First-principles data

HSE06 + one-dimensional multiphonon theory predicts that a Sc dopant on an Al site in rhombohedral lanthanum aluminium oxide (R-3c, no. 167) (net magnetization 1 μB (q = +1), 0 μB (q = 0)) (remark: from an extrapolated curve; such values missed their lab check badly, and real capture can be far faster) has a direct multiphonon-emission cross section for valence-band hole capture at 300 K, q = 0 of 2.8e-17 cm², a direct multiphonon-emission cross section for valence-band hole capture at 150 K, q = 0 of 2.8e-18 cm², a direct multiphonon-emission cross section for valence-band hole capture at 450 K, q = 0 of 8.9e-17 cm², a hole capture coefficient C_p at 300 K by direct multiphonon capture, initial charge state 0 of 2e-10 cm³/s and an apparent activation energy E_σ for hole capture at charge 0, from the cross-section near 300 K of 0.08 eV. HSE06-D3//r2SCAN+rVV10 predicts that EtOH adsorbed on bare tetragonal SrTiO3(001), TiO2-ended (molecular adsorption, coverage 0.83 nm⁻²) (remark: the real surface's reconstruction is left out) has an adsorption energy (negative if bound) of -1.27 eV. transition-state theory with Eckart tunneling on ωB97M-V//ωB97X-D3(BJ) gives the gas-phase reaction Ru(cymene)(tmm) + CH3 → Ru(cyclo[C(CH(CH2)(CH3))CHCHC(CH3)CHCH])(tmm) + CH4 (cymene: p-cymene, tmm: trimethylenemethane) (remark: not checked against measurements) a log10 of the bimolecular rate constant in cm³/(molecule·s) at 100 °C (high-pressure limit) of -20.1, a log10 of the bimolecular rate constant in cm³/(molecule·s) at 200 °C (high-pressure limit) of -18.9, a log10 of the bimolecular rate constant in cm³/(molecule·s) at 300 °C (high-pressure limit) of -18.0 and a log10 of the bimolecular rate constant in cm³/(molecule·s) at 400 °C (high-pressure limit) of -17.3. r2SCAN+rVV10 predicts that a 5-atom Fe cluster on β-Si3N4(10-10) with 4.5 NH2 and 4.5 NH per nm² (lowest form found, unreacted with the surface) (remark: this method missed its lab check; may include a change of the surface itself; rests on an intact structure that is metastable against reacting with the surface) has a binding energy per atom relative to isolated adatoms (positive = bound) of 1.51 eV. TASK predicts that an O vacancy with added F near the interface of amorphous Al2O3 on SnO(001) (distance from interface 1 into the SnO: 2.7 Å) (remark: one site in one model; one charge is only metastable; its depth differs with its charge; the same calculation in HSE06 missed its lab check) has a Fermi level position above the SnO VBM where the stable charge state changes between +1 and 0 of 0.70 eV, a Fermi level position above the SnO VBM where the stable charge state changes between +1 and -1 of 0.66 eV and a Fermi level position above the SnO VBM where the stable charge state changes between 0 and -1 of 0.61 eV. DFT-HSE06 predicts that a Cr dopant on a Zr site in ZrSiO4 (zirconium(IV) silicate) (I4_1/amd, no. 141) has a Cr–O nearest-neighbour bond length for charge -2 of 2.14 Å and a Cr off-site displacement, q = -2 of 0.01 Å. DFT-HSE06 predicts that the N interstitial in 4H-carborundum (polytype 4H, total charge Q = -1) (remark: from a small supercell, whose images affect the defect strongly) has an on-site IFC of N (softest axis) of 6.1 eV/Å², an intermediate principal value of the onsite force-constant tensor Φ_ii of the nitrogen atom of 24.1 eV/Å² and an on-site force constant of N along the stiffest direction of 63.2 eV/Å². rev-vdW-DF2 predicts that SiCl4 adsorbed on Si-terminated Mo3Si(110) precovered with 11.8 N per nm² (1.35 nm² cell) (remark: this method missed its lab check on clean surfaces; the surface itself rearranges; the layer rearranges into a lower form than its reference; may include a further rebuilding of the surface) has an adsorption energy E_ads (negative = bound) of -0.50 eV and a ΔΔE_ads vs. clean surface (positive = weaker binding) of -0.07 eV.